compound	system	theory	remark	forward barrier from the adsorbed state [eV]	energy of the activated complex with the isolated reactants taken as zero [eV]	effective barrier (largest climb from any state to a later one along the reaction path) [eV]
bare alpha-quartz SiO2 (0001) with bridging-oxygen (siloxane) termination	reaction SiH2(NEt2)2 → SiH2(NEt2)* + NEt2* (dissociative adsorption), 1.44 nm² supercell	r²SCAN+rVV10	this method missed its lab check on barriers; may be largely strain; the saddle may be that of another motion	3.70	3.11	3.70